{"formula": "Sn3Si2GeN8", "sg": "Cm", "case": "at 2.5 GPa", "xc": "DD-RSH-CAM", "computed band gap [eV]": 2.83}
{"formula": "In1 Ni2 U1", "sg": "Fm3̄m", "xc": "SevenNet-l3i5 (machine-learned potential)", "lowest optical phonon at the zone centre (negative if imaginary) [cm⁻¹]": 18.17}
{"formula": "strontium metatantalate (SrTa₂O₆)", "sg": "C2/m", "case": "ε_biax = +1.5% in the (100) plane", "xc": "HSE06 hybrid DFT", "longest distance from Ta to its first shell of neighbours [Å]": 2.208, "strain normal to the (100) plane [%]": -0.977}
{"formula": "Ag1 Ge6 Y2", "sg": "Amm2", "xc": "SevenNet-l3i5 (machine-learned potential)", "volume [Å³ per atom]": 21.0}
{"formula": "Ca1 In1 Zn3", "sg": "I4mm", "xc": "r2SCAN-L", "density of states within about 0.2 eV of the Fermi level [states/eV per atom]": 0.421}
{"formula": "ordered Hg₀.₆Zn₀.₄Se", "sg": "R3m", "xc": "Stillinger-Weber (force field)", "volume [Å³ per atom]": 25.8}
{"formula": "CoPt2Al2", "sg": "Imm2", "xc": "PBEsol+DMFT", "largest lasting moment of a d shell in the paramagnet [μB]": 0.302, "largest instantaneous moment of a d shell [μB]": 1.436, "mass enhancement of the quasiparticles": 1.320}
{"formula": "MgZnSe2", "sg": "Pmc21", "xc": "HSE06 hybrid DFT", "computed smallest direct gap [eV]": 2.945, "hole mass (harmonic mean over directions) [m_e]": 0.441}
{"formula": "Ni1 Sn2 U2 Zn1", "sg": "P6̄m2", "case": "ε_biax = +2% in the (0001) plane", "xc": "DFT (PBEsol)", "strain normal to the (0001) plane [%]": -2.458}
{"formula": "Ba1 O6 Pt1 Te1", "sg": "P312", "xc": "DFT (PBEsol)", "bulk modulus [GPa]": 101}
{"formula": "Cu1 Ir3 N1", "sg": "Pm3̄m", "xc": "vdW-DF-C09", "Poisson's ratio (Hill average)": 0.355, "longitudinal speed of sound in a polycrystal [km/s]": 4.917, "transverse speed of sound in a polycrystal [km/s]": 2.333, "elastic Debye temperature [K]": 332.3}
{"formula": "Fe2 Mg1 O9 Sr3", "sg": "P3̄m1", "case": "ε_biax = -1.5% in the (0001) plane", "xc": "r2SCAN meta-GGA", "largest spin moment on one atom [μB]": 2.447, "energy relative to the unstrained cell [meV/atom]": 5.788, "mean in-plane stress, positive in tension [GPa]": -5.271}
{"formula": "F7 K1 Ti2", "sg": "Cmmm", "xc": "DFT (PBEsol)", "density of states within about 0.2 eV of the Fermi level [states/eV per atom]": 0.402, "spin polarisation near the Fermi level [%]": 99.99, "shear modulus (Hill average) [GPa]": 41.42, "Young's modulus (Hill average) [GPa]": 107.9, "largest spin moment on one atom [μB]": 0.774, "Poisson's ratio (Hill average)": 0.302}
{"formula": "Mg3TeSe2", "sg": "Immm", "case": "+2% biaxial strain in the (010) plane", "xc": "PET-OMat-S (machine-learned potential)", "volume [Å³ per atom]": 23.5}
{"formula": "Hf1 Pt2 S1 Se5", "sg": "P3m1", "xc": "HSE06 hybrid DFT", "computed smallest direct gap [eV]": 1.413}
{"formula": "As1 P3 Pd2 Sr1", "sg": "Imm2", "case": "ε_biax = -1.6% in the (010) plane", "xc": "r2SCAN+SOC", "density of states within about 0.2 eV of the Fermi level [states/eV per atom]": 0.149, "energy relative to the unstrained cell [meV/atom]": 6.510, "mean in-plane stress, positive in tension [GPa]": -3.355}
{"formula": "Co2 Fe2 Pd3", "sg": "R3m", "case": "ε_biax = +2.4% in the (0001) plane", "xc": "SOGGA", "net magnetic moment [μB per atom]": 1.45}
{"formula": "LiTaRuSi", "sg": "F-43m", "xc": "DFT (PBEsol)", "elastic constant C44 [GPa]": 138.5, "Poisson's ratio (Hill average)": 0.290, "longitudinal speed of sound in a polycrystal [km/s]": 5.829, "transverse speed of sound in a polycrystal [km/s]": 3.170, "elastic Debye temperature [K]": 443.1}
{"formula": "Cu2 Ge1", "sg": "Pnma", "xc": "TM", "remark": "doubtful: it includes the strain energy of another functional's geometry", "energy relative to the Fm-3m structure [meV/atom]": -168.2}
{"formula": "Pd5Ag2Se", "sg": "I4mm", "xc": "HSE06 hybrid DFT", "elastic constant C33 [GPa]": 203.0, "elastic constant C44 [GPa]": 27.87, "Poisson's ratio (Hill average)": 0.395}
{"formula": "As2 Ba1 Pt1", "sg": "Cmcm", "xc": "DFT (PBEsol)", "density of states within about 0.2 eV of the Fermi level [states/eV per atom]": 0.354}
{"formula": "Fe3 Mn4 Ni1", "sg": "P4̄m2", "xc": "r2SCAN meta-GGA", "density of states within about 0.2 eV of the Fermi level [states/eV per atom]": 1.133, "spin polarisation near the Fermi level [%]": 6.93, "largest spin moment on one atom [μB]": 2.965}
{"formula": "Ir2 Mg1 Ta1", "sg": "P4/mmm", "xc": "WC", "reflectance at 589 nm [%]": 51.12, "refractive index at 589 nm": 4.365, "extinction coefficient at 589 nm": 2.634, "refractive index at 193 nm": 1.412, "extinction coefficient at 193 nm": 2.578}
{"formula": "C₆H₈N₂O₂", "sg": "P2₁/c", "case": "at 2 gigapascals", "xc": "rVV10", "hole mass (harmonic mean over directions) [m_e]": 2.323}